Calculated properties

Compound  Space group  Case  Theory  Remark  Result
wurtzite gallium mononitride  No. 186  germanium replacing gallium paired with magnesium replacing gallium, lowest-energy configuration for each charge state  HSE06 hybrid DFT  not checked against measurements  lowest principal value of the elastic dipole (positive if it expands the crystal) (charge 0) 0.8 eV; middle principal value of the elastic dipole (positive if it expands the crystal) (charge 0) 1.9 eV; highest principal value of the elastic dipole (positive if it expands the crystal) (charge 0) 2.8 eV
monoclinic gallium sesquioxide  -  carbon replacing oxygen paired with germanium replacing gallium, lowest-energy configuration for each charge state  r2SCAN meta-GGA  not checked against measurements  lowest principal value of the elastic dipole (positive if it expands the crystal) (charge +1, Fermi level at the valence band top) -7.4 eV; middle principal value of the elastic dipole (positive if it expands the crystal) (charge +1, Fermi level at the valence band top) 8.4 eV; highest principal value of the elastic dipole (positive if it expands the crystal) (charge +1, Fermi level at the valence band top) 9.3 eV
4H-SiC  P63mc  C on Si's site next to Mg on Si's site, in its lowest form at each charge  HSE06 hybrid DFT  not checked against measurements  lowest principal value of the elastic dipole (positive if it expands the crystal) (charge -1, Fermi level at the valence band top) -7.2 eV; middle principal value of the elastic dipole (positive if it expands the crystal) (charge -1, Fermi level at the valence band top) -2.5 eV; highest principal value of the elastic dipole (positive if it expands the crystal) (charge -1, Fermi level at the valence band top) -1.1 eV
bixbyite diindium trioxide  No. 206  gallium replacing indium paired with nitrogen replacing oxygen, lowest-energy configuration for each charge state  r2SCAN meta-GGA  the supercell may bias an open shell's anisotropy; not checked against measurements  lowest principal value of the elastic dipole (positive if it expands the crystal) (charge 0) -8.1 eV; middle principal value of the elastic dipole (positive if it expands the crystal) (charge 0) -6.8 eV; highest principal value of the elastic dipole (positive if it expands the crystal) (charge 0) -4.1 eV
corundum (aluminum(III) oxide)  -  carbon replacing aluminum paired with carbon replacing oxygen, lowest-energy configuration for each charge state  HSE06 hybrid DFT  not checked against measurements  lowest principal value of the elastic dipole (positive if it expands the crystal) (charge -3, Fermi level at the valence band top) 5.5 eV; middle principal value of the elastic dipole (positive if it expands the crystal) (charge -3, Fermi level at the valence band top) 29.0 eV; highest principal value of the elastic dipole (positive if it expands the crystal) (charge -3, Fermi level at the valence band top) 41.3 eV
tetragonal rutile tin(IV) oxide  -  antimony replacing tin paired with an oxygen vacancy, lowest-energy configuration for each charge state  r2SCAN meta-GGA  not checked against measurements  lowest principal value of the elastic dipole (positive if it expands the crystal) (charge +1, Fermi level at the valence band top) -3.1 eV; middle principal value of the elastic dipole (positive if it expands the crystal) (charge +1, Fermi level at the valence band top) -0.1 eV; highest principal value of the elastic dipole (positive if it expands the crystal) (charge +1, Fermi level at the valence band top) 5.8 eV
zinc blende cadmium(II) telluride  -  tellurium vacancy, lowest-energy configuration for each charge state  HSE06 hybrid DFT  not checked against measurements  lowest principal value of the elastic dipole (positive if it expands the crystal) (charge 0) -9.0 eV; middle principal value of the elastic dipole (positive if it expands the crystal) (charge 0) -3.8 eV; highest principal value of the elastic dipole (positive if it expands the crystal) (charge 0) -2.6 eV
monoclinic hafnium(IV) oxide  No. 14  lanthanum replacing hafnium paired with niobium replacing hafnium, lowest-energy configuration for each charge state  r2SCAN meta-GGA  the supercell may bias an open shell's anisotropy; not checked against measurements  lowest principal value of the elastic dipole (positive if it expands the crystal) (charge -1, Fermi level at the valence band top) 11.0 eV; middle principal value of the elastic dipole (positive if it expands the crystal) (charge -1, Fermi level at the valence band top) 17.3 eV; highest principal value of the elastic dipole (positive if it expands the crystal) (charge -1, Fermi level at the valence band top) 22.2 eV
sinoite (disilicon dinitride oxide)  -  silicon vacancy, lowest-energy configuration for each charge state  DD-r2SCAN  a doubtful state; the supercell may bias an open shell's anisotropy; not checked against measurements  lowest principal value of the elastic dipole (positive if it expands the crystal) (charge +1, Fermi level at the valence band top) -28.3 eV; middle principal value of the elastic dipole (positive if it expands the crystal) (charge +1, Fermi level at the valence band top) -8.6 eV; highest principal value of the elastic dipole (positive if it expands the crystal) (charge +1, Fermi level at the valence band top) 9.4 eV
cubic Y2O3  Ia-3  interstitial As, in the lowest form on its migration path  HSE06 hybrid DFT  not checked against measurements  lowest principal value of the elastic dipole (positive if it expands the crystal) (charge +3, Fermi level at the valence band top) 8.7 eV; middle principal value of the elastic dipole (positive if it expands the crystal) (charge +3, Fermi level at the valence band top) 8.7 eV; highest principal value of the elastic dipole (positive if it expands the crystal) (charge +3, Fermi level at the valence band top) 18.6 eV
cubic BAs  F-43m  interstitial Sn, in the lowest form on its migration path  HSE06 hybrid DFT  not checked against measurements  lowest principal value of the elastic dipole (positive if it expands the crystal) (charge 0) 22.9 eV; middle principal value of the elastic dipole (positive if it expands the crystal) (charge 0) 32.1 eV; highest principal value of the elastic dipole (positive if it expands the crystal) (charge 0) 50.2 eV
ZB gallium monoarsenide  -  gallium-on-arsenic antisite defect paired with magnesium replacing gallium, lowest-energy configuration for each charge state  HSE06 hybrid DFT  -  lowest principal value of the elastic dipole (positive if it expands the crystal) (charge +3, Fermi level at the valence band top) 10.6 eV; middle principal value of the elastic dipole (positive if it expands the crystal) (charge +3, Fermi level at the valence band top) 10.9 eV; highest principal value of the elastic dipole (positive if it expands the crystal) (charge +3, Fermi level at the valence band top) 10.9 eV
monoclinic zirconium(IV) oxide  -  fluorine replacing oxygen paired with yttrium replacing zirconium, lowest-energy configuration for each charge state  DD-r2SCAN  the supercell may bias an open shell's anisotropy; not checked against measurements  lowest principal value of the elastic dipole (positive if it expands the crystal) (charge +1, Fermi level at the valence band top) 5.2 eV; middle principal value of the elastic dipole (positive if it expands the crystal) (charge +1, Fermi level at the valence band top) 8.8 eV; highest principal value of the elastic dipole (positive if it expands the crystal) (charge +1, Fermi level at the valence band top) 10.7 eV
cubic Sc2O3  Ia-3  Al on Sc's site next to Zr on Sc's site, in its lowest form at each charge  r2SCAN meta-GGA  not checked against measurements  lowest principal value of the elastic dipole (positive if it expands the crystal) (charge -1, Fermi level at the valence band top) -5.0 eV; middle principal value of the elastic dipole (positive if it expands the crystal) (charge -1, Fermi level at the valence band top) -2.5 eV; highest principal value of the elastic dipole (positive if it expands the crystal) (charge -1, Fermi level at the valence band top) -0.7 eV
zinc blende SiGe  -  niobium replacing silicon, chemically ordered alloy, most stable configuration at every charge state  DD-r2SCAN  not checked against measurements  lowest principal value of the elastic dipole (positive if it expands the crystal) (charge +1, Fermi level at the valence band top) -9.1 eV; middle principal value of the elastic dipole (positive if it expands the crystal) (charge +1, Fermi level at the valence band top) 6.5 eV; highest principal value of the elastic dipole (positive if it expands the crystal) (charge +1, Fermi level at the valence band top) 6.5 eV
cubic diamond (carbon)  -  substitutional aluminum impurity paired with a native carbon interstitial, lowest-energy configuration for each charge state  DD-r2SCAN  the spin is unsure  lowest principal value of the elastic dipole (positive if it expands the crystal) (charge -1, Fermi level at the valence band top) 40.8 eV; middle principal value of the elastic dipole (positive if it expands the crystal) (charge -1, Fermi level at the valence band top) 46.6 eV; highest principal value of the elastic dipole (positive if it expands the crystal) (charge -1, Fermi level at the valence band top) 94.4 eV